Crystal & Space group & Method & Energy of formation [eV per atom] & experiment \\
\hline
LiCuO2 & C2/m & r2SCAN+U & -1.2 & - \\
Au4MoO5 & I-4 & r2SCAN+U & -0.7 & - \\
Ti2VOs3 & P-3m1 & r2SCAN & -0.6 & - \\
RbSr4GdAg6(AsO4)6 & P-1 & r2SCAN & -1.8 & - \\
PdPtRu2Te8 & P-1 & r2SCAN+rVV10 & -0.3 & - \\
IrPt3Pb4 & P2_1/m & r2SCAN & -0.2 & - \\
Sr5In3 & I4/mcm & r2SCAN & -0.5 & - \\
Hf3Zr5O15 & Fmm2 & r2SCAN & -3.6 & - \\
Ge(SO4)2 & P2_1/c & HSE06 & -1.3 & - \\
Ca2HfRh4Al & I4/mmm & r2SCAN & -0.7 & - \\
BiSbO2S & P21 & r2SCAN & -1.1 & - \\
Sr7PbO8 & Fm-3m & r2SCAN+rVV10 & -2.8 & - \\
LiAlC & P4/nmm & r2SCAN & -0.1 & - \\
RhTi2Te4 & C2/m & r2SCAN & -0.7 & - \\
Ba3IF5 & P4/nmm & r2SCAN & -3.8 & - \\
MgO & I4/m & r2SCAN+U & -2.8 & MgO (phase not stated): formation enthalpy -601.7 kJ/mol, or -3.1181 eV/atom (298 K, macrocrystalline) \\